Zr2N in P-3m1 by BEEF-vdW -> cell volume per atom 16.5 Å³ per atom
Al4 As2 In1 P3 in R3m by PET-OMAD-S+D3(BJ) (machine-learned potential) -> C44 31.20 GPa, Poisson's ratio (Voigt–Reuss–Hill average) 0.299, theoretical Vickers hardness (Hv, empirical model) 5.451 GPa, vL (polycrystal) 5.953 km s⁻¹, transverse elastic wave velocity in the polycrystal 3.188 km s⁻¹, elastic-constant Debye temperature TD 379.7 K
Be3 Cd1 Te4 in P-43m, in the unit cell of Be3ZnTe4 by GGA-PBEsol (remark: without LO-TO splitting) -> highest Γ-point phonon frequency 511 1/cm
Ag1 Cu1 S4 Sr2 in C2/m by HSE -> cell volume per atom 24.1 Å³ per atom
Hf1 N1 Ti2 in Cmmm by HSE -> calculated VBM–CBM gap 0.00 eV
O4 Sn3 Zn1 in Amm2 by r²SCAN+rVV10 -> unit cell dimension a 3.871 Å, b 7.416 Å, lattice parameter c 9.506 Å, volumetric mass density 5.909 g/cm^3, average nearest-neighbor distance 2.089 Å
Al1 In1 N2 in P3m1 by HSE -> calculated VBM–CBM gap 1.74 eV; vs observed: Al0.5In0.5N (alloy, wurtzite, P63mc): optical gap 2.56 eV (film, sputtered on sapphire, degenerate n-type 10^20-10^21 cm-3, Burstein-Moss shifted)
Mg2 P3 Sb1 Si2 in C2 by r²SCAN0 -> calculated VBM–CBM gap 2.42 eV
NbAuAl2 in P4/mmm by PET-OMat-S (machine-learned potential) -> cell volume per atom 16.4 Å³ per atom
mercuric selenide (HgSe) in Pnma, (100) plane strained biaxially by -2.25%, remaining dimensions unchanged by LDA -> E_strain 8.155 meV/atom, mean in-plane stress (negative in compression) -2.415 GPa
Sc1 Zr3 in P-6m2 by HISS+SOC -> calculated VBM–CBM gap 0.00 eV
Ag4Cd2Si2Se7S in Pm by PET-OMat-S (machine-learned potential) -> cell volume per atom 26.0 Å³ per atom
HfV2O in Cmmm by AM05 -> calculated VBM–CBM gap 0.00 eV
La1 Pd1 Si1 Sn2 in I4mm by rev-vdW-DF2 -> electronic density of states near the Fermi level (within about 0.2 eV) 0.295 states/eV per atom
Pb3Sn2SeTe4 in I4mm by LDA -> cell volume per atom 30.7 Å³ per atom
Au1 Cd1 Ni2 in P4/mmm, +0.5% uniaxial strain parallel to [100] by GGA-PBEsol -> electronic density of states near the Fermi level (within about 0.2 eV) 0.941 states/eV per atom, average electron speed at the Fermi level 2.960 10⁵ m/s, E_strain -0.012 meV/atom, uniaxial stress (+ tensile, − compressive) 0.308 GPa
Ba2AlGa3Te8 in P-42m by N12 -> calculated VBM–CBM gap 0.82 eV
In1 Li1 S1 Se1 in I212121 by r²SCAN+D3(BJ) -> static relative permittivity 7.9
coloradoite (mercuric telluride) by GGA-PBEsol (remark: doubtful) -> average lattice thermal conductivity at 300 K 2.247 W/(m K), orientation-averaged phonon thermal conductivity at 300 K for isotopically pure material 2.257 W/(m K); vs observed: thermal conductivity 2 W/(m K) (298 K, undoped)
tungstic oxide (WO3) in Pbcm, ε = +1.5% along [100], all other strain components zero by HSE -> calculated Eg^dir 2.678 eV; vs observed: unstrained WO3 (P21/c): smallest direct gap 3.5 eV (direct optical gap, photoelectrochemical)
Pt1 Rh1 Ta1 in Imm2 by LDA (VWN) -> calculated VBM–CBM gap 0.00 eV
YSc2 in R-3m by GGA-PBEsol -> ab-plane electron-phonon resistivity at 300 K 59.51 μΩ·cm, e-ph resistivity at 300 K (I ∥ c) 65.29 μΩ·cm, electron-phonon coupling parameter 0.490, conduction-electron mean free path at 300 K 2.300 nm
Ag3 Rb1 Te2 in P-3m1, (0001) biaxial strain, ε = -0.8% by GGA-PBEsol (remark: without LO-TO splitting) -> highest Γ-point phonon frequency 232 1/cm
CsSrBiBr6 in P312, +1.6% biaxial strain in the (11-20) plane by GGA-PBEsol -> frequency of the lowest Γ-point optical mode (negative values denote imaginary frequencies) 14.48 1/cm, orientationally averaged electronic relative permittivity εr,∞ 3.086, long-wavelength refractive index n∞ averaged over polarisation directions 1.757